Calculated properties

loss of CO from W(CO)<sub>5</sub>(PH<sub>3</sub>) to give W(CO)<sub>4</sub>(PH<sub>3</sub>) in the gas phase / B2GP-PLYP-D3(BJ)//ωB97X-D3(BJ) (remark: not checked against measurements) / BDE at 0 K 2.07 eV
a shorted capacitor of wurtzite AlN (0001) between Ru(0001) electrodes, 6 cation planes thick, hcp Ru strained to fit the film, abrupt single-domain model / TASK on r²SCAN+rVV10 geometries (remark: the same calculation in r2SCAN+rVV10 missed its lab check; the film is so thin that its interfaces distort its middle; sensitive to the k-mesh; includes any change in the interface's bonding) / change in electron Schottky barrier height on polarization reversal (P away from minus toward the electrode) -0.13 eV
dipolar dissociation (DD) channel e⁻ + ZrFCl<sub>3</sub> → F⁻ + [ZrCl<sub>3</sub>]⁺ + e⁻ (gas phase) / r²SCAN-D4//ωB97X-D3(BJ) (remark: not checked against measurements) / E<sub>th</sub> (thermochemical, 0 K) 11.02 eV
amorphous phase of In-Ga-Zn-O with 4:1:1 cation stoichiometry, Zn atom (neighbours O at 1.89, 1.94, 1.97 and 2.03 Å; nearest metal Zn at 2.88 Å), sample 2, generated by quenching, no defect introduced / r2SCAN (remark: not checked against measurements; a learned potential made the glass) / initial-state Zn 1s core-level shift (CLS) from the mean Zn binding energy in the defect-free film -0.26 eV
aqueous conversion of [Cu(C4H4O6)(H2O)3] (octahedral, doublet, ligand bound by 1 alcohol OH and 2 carboxyl O, protonated at alcohol O and coordinated alcohol O) to [Cu(C4H4O6)(H2O)4] (square pyramidal, doublet, ligand bound by 1 carboxyl O, protonated at alcohol O ×2), balanced by liquid water; ligand, in any protonation state: L-tartrate / ωB97M-V/SMD//B3LYP-D4 with 12 explicit outer waters and a learned potential's vibrations (remark: not checked against measurements; unsure by about 10 kJ/mol) / standard ΔG at 25 °C 17.0 kJ/mol
rhombohedral lanthanum aluminate, Cu substitutional on Al, most stable configuration of each charge state / DD-r²SCAN (remark: rough, as the host's stress is far from linear; the supercell may bias an open shell's anisotropy; not checked against measurements) / lowest principal value of the elastic dipole tensor for q = -1, E<sub>F</sub> = E<sub>VBM</sub> (positive = expansive) 9.0 eV / median eigenvalue of P<sub>ij</sub> for q = -1 and E<sub>F</sub> = E<sub>v</sub> (positive = lattice expansion) 11.5 eV / P<sub>1</sub> in the -1 charge state for E<sub>F</sub> = E<sub>v</sub> (elastic dipole principal values ordered P<sub>1</sub> ≥ P<sub>2</sub> ≥ P<sub>3</sub>, positive for dilatation of the crystal) 12.4 eV
non-polar orthorhombic (Pbcn) HfO2 with Zr on 50% of the cation sites, with the dopants filling adjacent cation planes in turn, normal to the polar phase's b axis, fully relaxed Hf<sub>16</sub>Zr<sub>16</sub>O<sub>64</sub> supercell / PBEsol (remark: not checked against measurements) / ΔE vs. Pca2_1 85.1 meV per formula unit
wurtzite gallium nitride (No. 186), H substitutional on N, atoms exchanged with reservoirs of the pure elements / HSE06 (remark: not checked against measurements) / defect formation energy with E<sub>F</sub> halfway between the VBM and CBM 2.86 eV / preferred defect charge q with the electron chemical potential at mid-gap 2 e / defect formation energy at the valence band maximum (q = +2) -0.35 eV / defect formation energy at the valence band maximum (q = 0) 4.22 eV
amorphous phase of In-Ga-Zn-O with 2:1:1 cation stoichiometry, In atom (with a share of the trapped electrons; neighbours O at 2.17, 2.18 and 2.44 Å; H at 2.10 Å; nearest metal In at 3.03 Å; 1.89 Å from the defect) at an O vacancy holding one H (charge -1; as H on metal; the missing O was bonded to 2 In and 1 Ga; nearest metals In at 1.9 Å, Ga at 2.1 Å, In at 2.3 Å, Zn at 2.7 Å and Zn at 3.2 Å) / r2SCAN (remark: not checked against measurements; a learned potential made the glass; it may ionize in a larger cell; metals trap two of the electrons, and in HSE06 such forms are almost never as stable as charge +1; without the cell's charged background, about 0.2 eV higher per unit of positive charge; with the core hole its sign may differ) / initial-state In 1s core-level shift (CLS) from the mean In binding energy in the defect-free film 0.43 eV / In 1s BE shift (initial state only, same atom, defective minus pristine) 0.14 eV
Rh(CH3C(O)CHC(CH2)O)(acac)2 adsorbed on Rh(111), acac: acetylacetonate / optB88-vdW//rev-vdW-DF2 (remark: the same calculation in rev-vdW-DF2 missed its lab check) / formation energy taking Rh(s), CH<sub>4</sub>(g), H<sub>2</sub>O(g) and H<sub>2</sub>(g) as the reference states 13.03 eV
Al3Ti (I4/mmm), Si on Al's site, the 2b Al site, D022 structure / PBEsol + defect scattering theory (remark: not checked against measurements) / isotropic average of the dilute-limit defect resistivity per at.% 2.02 μΩ cm per at.%
adsorbed MoCl<sub>5</sub> on a bare monoclinic WO<sub>3</sub> (001) surface, not dissociated, surface concentration 0.92E14 cm-2 / HSE06-D3//r²SCAN+rVV10 (remark: not checked against measurements) / adsorption energy E<sub>ads</sub> (negative = exothermic) -1.39 eV
gaseous GeI4⁺, doublet, rearranged, cation of: germanium tetraiodide / ωB97X-D3(BJ) / d<sub>min</sub>(Ge–I) 2.418 Å
one V atom on free-standing pristine monolayer 1T-PtS2 / HSE06+rVV10 on r²SCAN+rVV10 geometries (remark: not checked against measurements) / out-of-plane migration barrier through the layer from the landing site 2.13 eV
aqueous-phase ligand substitution step [Cu(H<sub>2</sub>O)<sub>6</sub>]²⁺ + C<sub>2</sub>H<sub>3</sub>N<sub>3</sub> ⇄ [Cu(C<sub>2</sub>H<sub>3</sub>N<sub>3</sub>)(H<sub>2</sub>O)<sub>5</sub>]²⁺ + H<sub>2</sub>O, ligand, in any protonation state: 1,2,4-triazole / PBE0-D3(BJ)/SMD//B3LYP-D4 with 12 explicit outer waters (remark: the same calculation in ωB97M-V/SMD missed its lab check; the method's mean absolute error on like measurements is 2.2 log units) / log₁₀ K<sub>bind</sub> (25 °C) 3.2
isolated neutral Si–P diatomic system, lowest-lying state found, measured from the free-atom dissociation limit / scalar-relativistic LDA (remark: not checked against measurements) / interaction energy at a separation of 1.5 Å 1.509 eV / interaction energy at a separation of 1.6 Å -1.453 eV / interaction energy at a separation of 1.8 Å -4.221 eV
the gas-phase oxidative addition MoCp2 + SiH2Cl2 → Mo(SiH2Cl)Cp2Cl / transition-state theory with Eckart tunneling on PBE0-D3(BJ)//ωB97X-D3(BJ) (remark: the same calculation in ωB97M-V missed its lab check on rates; needs a change of spin, so may be far slower; overstated, as the saddle lies below the reactants; may be far slower at low pressure) / decadic logarithm of the infinite-pressure rate coefficient in cm³ s⁻¹ molecule⁻¹ for the triplet route at 100 °C -14.0 / decadic logarithm of the infinite-pressure rate coefficient in cm³ s⁻¹ molecule⁻¹ for the triplet route at 200 °C -14.2 / decadic logarithm of the infinite-pressure rate coefficient in cm³ s⁻¹ molecule⁻¹ for the triplet route at 300 °C -14.3 / decadic logarithm of the infinite-pressure rate coefficient in cm³ s⁻¹ molecule⁻¹ for the triplet route at 400 °C -14.4
a-In-Zn-O (In:Zn = 2:1) containing an F_i defect, site where it relaxes to a fluoride ion in the -1 charge state, d(F–In) = 2.13, 2.23, 2.44 Å, E<sub>F</sub> = E<sub>C</sub>, μ_F = ½E(F<sub>2</sub>) / DD-PBE0 (remark: a learned potential made the glass; not checked against measurements; one site in one model) / E^f (q = -1) -3.21 eV
amorphous Ga-Zn oxide (Ga:Zn = 1:5), Ga atom (bonded to 4 O at 1.82 to 1.91 Å), defect-free, quenched sample 1 / r2SCAN (remark: such values missed their lab check; a learned potential made the glass) / nuclear quadrupole coupling constant C_Q of ⁷¹Ga 17.7 MHz / quadrupole asymmetry parameter η 0.82
Co(CO)(NO) on the Si-terminated (111) surface of CoSi<sub>2</sub> / rev-vdW-DF2 / total net Bader charge summed over the adsorbate atoms -1.71 e / ΔWF on adsorption, 1.12 nm² per adsorbate 0.22 eV / highest adsorbate normal-mode frequency (harmonic approximation) 2008 cm^-1
[Ga(H<sub>2</sub>O)<sub>6</sub>]³⁺ + C<sub>3</sub>H<sub>3</sub>N<sub>2</sub>⁻ ⇌ [Ga(C<sub>3</sub>H<sub>4</sub>N<sub>2</sub>)(OH)(H<sub>2</sub>O)<sub>4</sub>]²⁺ + H<sub>2</sub>O in water, ligand, in any protonation state: imidazole / ωB97M-V/SMD//B3LYP-D4 with 12 explicit outer waters (remark: this method missed its lab check; the method's mean absolute error on like measurements is 1.8 log units) / log₁₀ K<sub>bind</sub> (25 °C) 18.0 / standard-state reaction Gibbs free energy (25 °C) -103.0 kJ/mol
amorphous InGaZnO<sub>4</sub> with 6.9 OH groups/nm², surface Zn atom (bonded to 4 O; 3.5 Å below the adsorbate-free surface's top heavy atom; one of 2 alike) beside reacted AlEt3 (split into C4H10Al (on O) and C2H5 (on Ga)), θ = 0.86 nm⁻² / HSE06 ΔSCF on r²SCAN+rVV10 geometries (remark: its lab check passed, but had no case like this; one small patch, and a learned potential made the glass; the surface is metastable, as it has a lower form; other products may be lower) / XPS chemical shift of Zn 2p3/2 from the substrate component 0.24 eV
wurtzite GaN with Ca on 16.7% of the cation sites and Hf on 16.7% of the cation sites, (0001) film at 0% biaxial strain, one quasi-random Ga32Ca8Hf8N48 cell, single domain / r2SCAN (remark: the same calculation in r2SCAN+rVV10 missed its lab check) / d33,f (clamped film, out-of-plane) 5.86 pm/V
CH<sub>3</sub>C(C)CHC(C)CH<sub>3</sub> adsorbed on the Ru(0001) surface / rev-vdW-DF2 / total net Bader charge summed over the adsorbate atoms -0.96 e / ΔWF on adsorption, 1.02 nm² per adsorbate -0.84 eV / highest adsorbate normal-mode frequency (harmonic approximation) 3019 cm^-1
reaction BC* → B* + C* on Ru/Si-terminated CsCl-type RuSi(110) / RPBE//rev-vdW-DF2 (remark: the surface itself rearranges) / forward barrier E<sub>a</sub>,fwd, referenced to the adsorbed reactant 1.35 eV
gaseous Mn(tfac)2, tfac: trifluoroacetylacetonato / PBE0-D3(BJ) / energy of the quartet relative to the sextet 82.3 kJ/mol
SiClN(CH<sub>3</sub>)<sub>2</sub> adspecies on the Si termination of tetragonal WSi<sub>2</sub>(112) / RPBE//rev-vdW-DF2 (remark: the same calculation in rev-vdW-DF2 missed its lab check) / ΔE<sub>form</sub> against gas-phase CH<sub>4</sub>, NH<sub>3</sub>, SiH<sub>4</sub>, HCl and H<sub>2</sub> 1.12 eV
beta-silicon nitride, complex formed by an interstitial O atom and a B substitutional on Si, charge -1, atom: O with 1 N at 1.52 Å and 1 Si at 1.77 Å, part of the defect / r²SCAN ΔSCF (remark: such values missed their lab check) / O 1s XPS chemical shift vs. O on the N site (q = +1) -3.28 eV / initial-state contribution to the O 1s core-level shift relative to substitutional O on the N site in charge state +1 -3.01 eV / final-state relaxation contribution to the O 1s BE shift (reference: O on the N sublattice at charge +1) -0.27 eV
H2 adsorbed on bare Pt(111), coverage 0.94 per nm², intact / r²SCAN+rVV10 (remark: at best metastable, as a reacted form is lower in r2SCAN+rVV10) / q<sub>ads</sub> (Bader, net) 0.00 e / ΔWF on adsorption -0.07 eV
Pd2In3 (P-3m1) / PBEsol (remark: not checked against measurements) / G/A (ballistic) across (0001) 0.425 ×10¹⁵ S/m² / G/A (ballistic) across (10-10) 0.547 ×10¹⁵ S/m² / G/A (ballistic) across (11-20) 0.533 ×10¹⁵ S/m² / G/A (ballistic) across (10-11) 0.525 ×10¹⁵ S/m² / orientation-averaged ballistic conductance per unit area 0.514 ×10¹⁵ S/m²
the gas-phase reaction Si(OMe)3(iPr-amd) → Si(OMe)3 + iPr-amd, iPr-amd: N,N'-diisopropylacetamidinato / r²SCAN-D4//PBE0-D3(BJ) (remark: not checked against measurements) / DH_298 (bond dissociation enthalpy) 388.2 kJ/mol
BuSH adsorbed on bare RuO2(110), not dissociated, surface concentration 0.85E14 cm-2 / rev-vdW-DF2 (remark: at best metastable, as a reacted form is lower in r2SCAN+rVV10) / closest bonding distance of adsorbate S to surface Ru 2.43 Å